DFT results

Q: What does r²SCAN give for an YTe/Si(100) Schottky contact?
A: The interfacial energy σ is 0.56 J/m2.

Q: What does r²SCAN give for a RuB$_{2}$/c-BN(110) Schottky contact?
A: The interfacial energy σ is 3.88 J/m2.